Simulation summary

[HSE06@PBE] Al4SbAs3 [P-43m], +1.5% biaxial strain in the (001) plane, other dimensions held: calculated lowest direct bandgap = 1.258 eV